Simulation summary

Calculations on an In atom (bonded to 6 O; 3.23 Å from the defect) at interstitial H (charge -1; as a hydroxyl; nearest metals Ga at 2.4 Å, Ga at 2.5 Å, Ga at 2.5 Å, Ga at 2.8 Å and In at 2.9 Å) in In-Ga-O in the amorphous phase (In:Ga at. ratio 1:1) with LAK on r2SCAN geometries (remark: such values missed their lab check, which had only other elements; a learned potential made the glass; it may ionize in a larger cell; metals trap two of the electrons, and in HSE06 such forms are almost never as stable as charge +1; includes a lasting rearrangement of the glass) yield a quadrupole coupling C_Q of ¹¹⁵In of 260 MHz.

With transition-state theory on rev-vdW-DF2//r2SCAN+rVV10, we obtain for the reaction O-H* + HfCl4 → O-HfCl3* + HCl at a full inhibitor layer of trimethoxy(propyl)silane (bound by Si(nPr)(OMe)3 + H* → SiC5H13O2* + CH4O; 2.8 per nm²) on amorphous SiO2 with 4.1×10¹⁴ OH/cm² (1.45 nm² surface unit cell, gas-phase pressure of 10 Pa) (remark: not checked against measurements; an unconfirmed saddle; one patch of a glass that a learned potential made; the slab has a lower form; with estimated vibrations) a Arrhenius activation energy of the reaction from the adsorbed state (250 °C) of 1.22 eV, a log10 of the rate constant of the reaction from the adsorbed state in s⁻¹ (250 °C) of 1.4, a log10 of the reverse rate constant in s⁻¹ (250 °C) of 9.8 and a log10 of the reaction probability per collision (250 °C) of -10.1.

Calculations on a C atom (in C2H5; bonded to 2 H and C, and to Al of the surface; one of 2 alike) of reacted AlEt3 (split into C2H5Al (on O) and 2 × C2H5 (on Al)) on clean α-Al2O3(0001) surface (areal coverage of 0.73 per square nanometer) with r2SCAN ΔSCF on r2SCAN+rVV10 geometries (remark: its lab check passed, but had no case like this; other products may be lower) yield a core-level C 1s binding energy (from the vacuum level of the adsorbate-free surface, calibrated to one measured line) of 287.55 eV.

Calculations on the elementary step SiH2F2* → SiHF2* + H* on Si-terminated MoSi2(10-11) (hexagonal phase) with harmonic transition-state theory on RPBE//rev-vdW-DF2 (remark: the surface itself rearranges; a pose with a barely broken bond is lower; the saddle is mainly another motion than the bond's breaking) yield a log10 of the backward rate constant in s⁻¹ (300 °C, per site at unit coverages) of 7.1.

With r2SCAN-D4//rev-vdW-DF2, we obtain for solid Pd(C8H8F6NO2)2 (C8H8F6NO2 has SMILES COCCN=C(C=C([O-])C(F)(F)F)C(F)(F)F) (molecular crystal, sp. gr. P-1, Z_prim = 2, one ordered configuration of the disordered crystal) (remark: the same calculation in rev-vdW-DF2 missed its lab check on differences between like compounds) a static sublimation energy (no vibrations) of 134.6 kJ/mol, a sublimation enthalpy at 298 K (estimated as the static energy minus 2RT) of 129.7 kJ/mol and a D4 dispersion part of the static sublimation energy of 85.1 kJ/mol.

Calculations on an O vacancy binding two H atoms in amorphous In-Ga-Zn-O (In:Ga:Zn = 3:2:1) (averaged across sites, EF at the CBM, relative to half the O2 and half the H2 energies) with DD-PBE0 (remark: a learned potential made the glass; not checked against measurements) yield a formation energy (charge +2) of 3.17 eV and a formation energy (charge 0) of 3.92 eV.

Calculations on an O atom (neighbours Ga at 1.89 Å (which has 3 O), Zn at 1.98 Å (4 O), Zn at 2.07 Å (4 O), In at 2.27 Å (6 O); 2.43 Å from the defect) at an O vacancy (charge 0; the missing O was bonded to 2 Ga and 1 Zn; nearest metals Ga at 1.4 Å, Ga at 1.4 Å, Zn at 2.1 Å, In at 3.1 Å and Zn at 3.2 Å) in amorphous multicomponent oxide with In, Ga and Zn cations in a mole ratio of 1:1:2 with LAK on r2SCAN geometries (remark: such values missed their lab check; a learned potential made the glass) yield a quadrupole coupling C_Q of ¹⁷O of -2.37 MHz and a field-gradient asymmetry η of 0.82.

With harmonic transition-state theory on rev-vdW-DF2, we obtain for the reaction P2* → 2 P* on Si-terminated C54-TiSi2(111) (remark: this method missed its lab check on barriers) a log10 of the forward rate constant in s⁻¹ (200 °C) of 8.3, a log10 of the forward rate constant in s⁻¹ (300 °C) of 9.0, a log10 of the forward rate constant in s⁻¹ (400 °C) of 9.5 and a log10 of the backward rate constant in s⁻¹ (300 °C, per site at unit coverages) of 7.8.

With r2SCAN, we obtain for an O atom (bonded to 2 In and 2 Ga; 2.55 Å from the defect) at an O vacancy holding one H (charge +1; as H on metal; the missing O was bonded to 1 In and 3 Ga; nearest metals Ga at 2.0 Å, In at 2.3 Å, Ga at 2.4 Å, Ga at 2.9 Å and In at 3.6 Å) in amorphous In-Ga oxide (In:Ga = 1:5) (remark: not checked against measurements; a learned potential made the glass; without the cell's charged background, about 0.2 eV higher per unit of positive charge; with the core hole its sign may differ) an initial-state O 1s binding-energy shift (relative to its element's mean in the defect-free film) of 0.40 eV and an initial-state O 1s binding-energy shift (relative to the same atom without the defect) of 0.10 eV.

With r2SCAN + T-matrix and Boltzmann transport, we obtain for the I_C defect in 4H-CSi [P6_3mc, hexagonal] (4H, hexagonal carbon site, +3 charge state, defect density 1e20 cm⁻³, electron-phonon scattering neglected, relaxation time approximation at 300 K) (remark: this method missed its lab check on dopants that give free carriers; the defect's scattering is probably a little low) a phonon frequency (below which 50% of the heat is carried) of 2.6 THz and a phonon mean free path (below which 50% of the heat is carried) of 810 nm.

With r2SCAN+rVV10, we obtain for Ti substituting for Ga at the 180° domain wall on (10-10) in wurtzite GaN (zigzag IDB*, defect charge +1 e, 1 defect/99 Å² of domain wall, wall constrained to stay flat while moving) (remark: not checked against measurements; uncorrected for its images' field, which can attract the wall) a barrier for the wall to step through the defect (easier direction) of 3.048 eV, a barrier for the wall to step through the defect (harder direction) of 3.091 eV, a highest overall climb for the wall to pass the defect (easier direction) of 3.578 eV and a highest overall climb for the wall to pass the defect (harder direction) of 3.597 eV.

With transition-state theory on r2SCAN+rVV10, we obtain for a Co adatom on Ir(100) (remark: this method missed its lab check on barriers; the program warned about an electronic state; the prefactor is assumed, and may be tenfold off) a rate per path of exchange with a surface atom (25 °C) of 2e-12 s⁻¹, a rate per path of exchange with a surface atom (100 °C) of 1.6e-07 s⁻¹, a rate per path of exchange with a surface atom (250 °C) of 0.062 s⁻¹ and a rate per path of exchange with a surface atom (400 °C) of 78 s⁻¹.